Calculated properties

DFT-r2SCAN gives an ordered alloy with Pb on 1 of 16 Si sites in Si in Fd-3m (neutral Si15Pb cell of symmetry F-43m, in tension along [111], other stresses relaxed) a lateral strain normal to both the tensile axis and [1-10] at 1% elongation of -0.2 %, a lateral strain normal to both the tensile axis and [1-10] at 2.5% elongation of -0.4 %, a lateral strain normal to both the tensile axis and [1-10] at 5% elongation of -0.8 %, a lateral strain normal to both the tensile axis and [1-10] at 7.5% elongation of -1.1 %, a lateral strain normal to both the tensile axis and [1-10] at 10% elongation of -1.3 % and a lateral strain normal to both the tensile axis and [1-10] at 12.5% elongation of -1.5 %. DFT-r2SCAN gives an ordered alloy formed by replacing 1 out of every 2 Al atoms with Ga in AlN (aluminum nitride) in No. 186 (hexagonal wurtzite, P3m1-symmetric AlGaN2 cell with no net charge, containing pure Ga (0001) atomic layers, stretched along [0001], free of lateral and shear stress) a lateral strain normal to both the tensile axis and [2-1-10] at 15% elongation of -1.2 %, a lateral strain normal to both the tensile axis and [2-1-10] at 16.2% elongation of -1.1 % and a lateral strain normal to both the tensile axis and [2-1-10] at 17.5% elongation of -1.0 %.